Calculated properties

Calculations on MnTi3P6O24 in #146 with HSE06 yield a calculated minimum direct energy gap of 0.60 eV.